compound & case & theory & remark & result \\
\hline
rutile (titania) & vacant Ti site, charge -3, spin 1/2, about C1 symmetry, nucleus: Ti with 6 O at 1.75 to 2.14 Å, 1.98 Å from the atom with the most spin & PBEsol on HSE06 geometries & this charge is never the stable one & ⁴⁷Ti isotropic hyperfine coupling constant 2.81 MHz; axial component of the ⁴⁷Ti hyperfine tensor, (A∥ − a$_{iso}$)/2 0.15 MHz; atomic spin population (Voronoi partitioning) -0.024 electrons \\
wurtzite-structure GaN with 50% of its cation sites occupied by Gd & 0 GPa, one Ga$_{24}$Gd$_{24}$N$_{48}$ quasirandom supercell, spatially uniform +P to −P switching through P6_3/mmc & LDA & not checked against measurements & polarization switching barrier 158.4 meV per formula unit; ΔE between final and initial polarization states, E$_{final}$ − E$_{initial}$, with dopants kept on their original sites 10.1 meV per formula unit \\
InGaZnO$_{4}$ (amorphous) & Ga atom (bonded to 4 O; 2.83 Å from the defect) at an O vacancy holding one H (charge +1; as H on metal; the missing O was bonded to 2 Ga and 1 Zn; nearest metals Ga at 1.8 Å, Zn at 2.0 Å, Ga at 2.8 Å, In at 2.9 Å and In at 3.4 Å) & LAK on r²SCAN geometries & such values missed their lab check; a learned potential made the glass; includes a lasting rearrangement of the glass; the sign means little, as η is near 1 & ⁷¹Ga C_Q 18.1 MHz \\
gas-phase EI fragmentation pathway Ru(CO)$_{2}$ + e⁻ → [Ru(CO)]⁺ + CO + 2e⁻ & - & r²SCAN-D4//ωB97X-D3(BJ) & not checked against measurements & reaction threshold energy from thermochemistry at 0 K 9.86 eV \\
gas-phase reaction Ni(EtCp)2 + H2 → Ni(EtCp)H + EtCpH & - & transition-state theory on r²SCAN-D4//PBE0-D3(BJ) & not checked against measurements; the saddle lies below the separated products; oxidative addition wasn't searched & decadic logarithm of the rate per molecule (s⁻¹) at T = 200 °C with 100 Pa of the co-reactant -10.9; decadic logarithm of the rate per molecule (s⁻¹) at T = 300 °C with 100 Pa of the co-reactant -8.3; decadic logarithm of the rate per molecule (s⁻¹) at T = 400 °C with 100 Pa of the co-reactant -6.5 \\
layered hexagonal (held flat) Al0.75Sc0.25N with Zn on 8.33% of the cation sites and O on 8.33% of the anion sites & stress-free, one quasi-random Al32Sc12Zn4N44O4 cell & LDA & not checked against measurements & a lattice parameter 3.378 Å; c-axis lattice constant 4.237 Å \\
w-AlN:In with In at 25% of cation sites, located in every other (0001) cation plane & Al$_{36}$In$_{12}$N$_{48}$ supercell, zero stress & HSE06 & this method missed its lab check & calculated E$_{g}$ (counting any defect levels) 3.34 eV \\
Ga+Ta co-substituted ZrO$_{2}$ with the tetragonal P42/nmc structure (cation-site fractions: 3.12% Ga, 3.12% Ta) & fully relaxed, single Zr$_{30}$GaTaO$_{64}$ SQS & r²SCAN+rVV10 & not checked against measurements & smallest pseudocubic lattice constant 5.072 Å; intermediate pseudocubic lattice parameter 5.074 Å; longest cell edge in the pseudocubic setting 5.206 Å \\